Crystal & System & Method & Remark & Result \\
\hline
adsorbate-free Co(0001) & C atom (bonded to H and 2 C) of intact adsorbed PhSH, coverage = 1.19/nm2 & PBEsol ΔSCF on r2SCAN+rVV10 geometries & its lab check passed, but had no case like this; at best metastable, as a reacted form is lower & C 1s core-level binding energy relative to E_F (calibrated against one experimental peak) 284.75 eV \\
(0001)-oriented hexagonal La2O3 with a hydroxylated surface carrying 10.0 OH sites per nm² & C atom (in C3H7AlO; bonded to 3 H and C; one of 2 alike) of the adsorbed product of the step O-H* + O-AlMe(OiPr)* → (O)2Al(OiPr)* + CH4 (earlier: AlMe2(OiPr) monomer binds at O-H and loses Me as CH4), coverage = 0.83/nm2 & PBEsol ΔSCF on r2SCAN+rVV10 geometries & its lab check passed, but had no case like this; one of several forms of this termination; the surface is metastable, as it has a lower form; the product may have lower forms; a little less sure, as it converged slowly & C 1s core-level binding energy (CLBE, from the surface's pre-adsorption vacuum level, aligned to one measured peak) 289.12 eV \\
a-SiO2 with F coverage of 4.1 nm⁻² & C atom (bonded to 2 N, and to Si of the surface) of intact adsorbed 1,3-dimethylimidazol-2-ylidene, coverage = 0.69/nm2 & PBEsol ΔSCF on r2SCAN+rVV10 geometries & its lab check passed, but had no case like this; one small patch, and a learned potential made the glass; the surface is metastable, as it has a lower form & C 1s core-level binding energy (CLBE, from the surface's pre-adsorption vacuum level, aligned to one measured peak) 292.29 eV \\
amorphous HfO2 with 6.7 OH per nm² & C atom (bonded to 3 H and O; one of 4 alike) of intact adsorbed Ti(OMe)4, coverage 0.84 per nm² & HSE06 ΔSCF on r2SCAN+rVV10 geometries & its lab check passed, but had no case like this; one small patch, and a learned potential made the glass; a bond of the surface opens & C 1s core-level binding energy (CLBE, from the surface's pre-adsorption vacuum level, aligned to one measured peak) 290.66 eV \\